Task: estimate the r2SCAN+U result for CsBa2Cr2F11 (space group I4/mmm, no. 139).
Answer: magnetic moment per atom 0.00 Bohr magnetons per atom

Q: What does DFT-r2SCAN give for Pr3Au4Si4 (space group Immm, no. 71) (remark: 4f moments left out)?
A: The magnetic moment per atom is 0.00 Bohr magnetons per atom.

Task: estimate the DFT-r2SCAN result for Pd7In3 (space group C2/m, no. 12).
Answer: magnetic moment per atom 0.00 Bohr magnetons per atom

Task: estimate the DFT-HSE06 result for Ca6Sn2NF (space group Fm-3m, no. 225).
Answer: magnetic moment per atom 0.00 Bohr magnetons per atom

Q: What does DFT-r2SCAN give for Cu2SiSe3 (space group Imm2, no. 44)?
A: The magnetic moment per atom is 0.00 Bohr magnetons per atom.

Task: estimate the r2SCAN+rVV10 result for Sm2Cd3Sn3 (space group Pmmm, no. 47) (remark: 4f moments left out).
Answer: magnetic moment per atom 0.00 Bohr magnetons per atom

Task: estimate the DFT-r2SCAN result for Tb6PdSe5 (space group C2/m, no. 12) (remark: 4f moments left out).
Answer: magnetic moment per atom 0.00 Bohr magnetons per atom

Task: estimate the DFT-r2SCAN result for LaNi8P2 (space group C2/m, no. 12).
Answer: magnetic moment per atom 0.00 Bohr magnetons per atom

Task: estimate the DFT-r2SCAN result for ErWB4 (space group Pbam, no. 55) (remark: 4f moments left out).
Answer: magnetic moment per atom 0.00 Bohr magnetons per atom

Q: What does DFT-HSE06 give for CuPS (space group Pnma, no. 62)?
A: The magnetic moment per atom is 0.00 Bohr magnetons per atom.

Task: estimate the DFT-r2SCAN result for La2Ru2Sn (space group P4/mbm, no. 127).
Answer: magnetic moment per atom 0.00 Bohr magnetons per atom

Q: What does DFT-r2SCAN give for Ba7Zn8Hf(CO3)8F16 (space group P1, no. 1)?
A: The magnetic moment per atom is 0.00 Bohr magnetons per atom.

Task: estimate the DFT-r2SCAN result for Hf5Sn2C3 (space group R-3m).
Answer: magnetic moment per atom 0.00 Bohr magnetons per atom

Q: What does rev-vdW-DF2 give for AgBi3 (space group Imm2, no. 44)?
A: The magnetic moment per atom is 0.00 Bohr magnetons per atom.

Task: estimate the r2SCAN+rVV10 result for CaHg3Se4 (space group P-43m).
Answer: magnetic moment per atom 0.00 Bohr magnetons per atom

Q: What does DFT-PBEsol give for La8Zn7C8Sb (space group Cm, no. 8)?
A: The magnetic moment per atom is 0.00 Bohr magnetons per atom.